formula	space group	method	incompressibility [GPa]
TiNi6Ge6	P6/mmm	DFT-PBEsol	172